CuInZrSe2S in Cmcm, #63 was studied in r2SCAN+rVV10, where its calculated energy gap equals 0.24 eV.
ordered Sc0.75In0.25N in Pm-3m, #221 was studied in r2SCAN, where its calculated energy gap equals 0.81 eV.
Within r2SCAN, NaCaLa3Pt5As5 in Cc, #9 is found to have a calculated energy gap of 0.00 eV.
Within HSEsol, ordered Mg0.75Zn0.25S in I-42m, #121 is found to have a calculated energy gap of 4.12 eV.
Within HSE06 with spin-orbit coupling, the zinc indium telluride Zn2In2Te5 in C2, #5 is found to have a calculated energy gap of 1.43 eV.
Within HSE06, the rhodium copper arsenide RhCuAs in Pnma, #62 is found to have a calculated energy gap of 0.00 eV.
Within r2SCAN, KPt2 in Fd-3m (no spin) is found to have a calculated energy gap of 0.00 eV.
Within r2SCAN, the sodium magnesium scandium nitride NaMgSc8N9 in R3m, #160 (spin-restricted) is found to have a calculated energy gap of 0.00 eV.
the V-Ni-Al compound V3Ni6Al in P21/m, #11 was studied in r2SCAN, where its calculated energy gap equals 0.00 eV.
SnSi35C36 in P3m1 was studied in HSE06+D3, where its calculated energy gap equals 3.12 eV.
BeAl2Si34C36 in Cm, #8 was studied in HSE06, where its calculated energy gap equals 2.88 eV.
calcite-type GaBO3 in R-3c was studied in evGW0, where its calculated energy gap equals 7.58 eV.
Within r2SCAN, the Ba-Mg-Cu compound BaMg2Cu9 in R-3m, #166 is found to have a calculated energy gap of 0.00 eV.
Within HSE06, Mg6RhSn10SbO30 in Cm, #8 is found to have a calculated energy gap of 2.41 eV.
ordered Mg0.8Zn0.2O in I4/m, #87 was studied in DD-r2SCANH with spin-orbit coupling, where its calculated energy gap equals 6.99 eV.
Within HSE06, SrPbW2O8 in I-4 is found to have a calculated energy gap of 4.70 eV.
Within PBE0, Sr2Si3O8 in P21/c is found to have a calculated energy gap of 6.89 eV.
the Li-Mg-Ni-Al compound LiMgNi2Al3 in I4mm, #107 was studied in r2SCAN, where its calculated energy gap equals 0.00 eV.
MoB2O6 in Pmn21, #31 was studied in HSE06, where its calculated energy gap equals 4.57 eV.
niobium pentoxide in C2/c, #15 was studied in HSE06, where its calculated energy gap equals 3.27 eV. When Nb2O5 (phase not stated) is measured, the band gap is 3.4 eV (n-type).
Within r2SCANh, BeThN2 in Pnma is found to have a calculated energy gap of 2.35 eV.
Within HSE06, Cs2LuYSi2S8 in C2, #5 is found to have a calculated energy gap of 3.55 eV.
Within HSE06, WMoO6 in P3m1 is found to have a calculated energy gap of 3.44 eV.
Hf5Si3N in P63/mcm, #193 was studied in r2SCAN, where its calculated energy gap equals 0.00 eV.